First-principles data

Compound  Symmetry  Functional  Colour CIELAB (L*)  Colour CIELAB (a*)  Colour CIELAB (b*)  Colour CIELAB (C*)
Hf2Al3  Fdd2  DFT-r2SCAN  77  1  3  3
YAgIn  P63/mmc  DFT-r2SCAN  74  8  11  14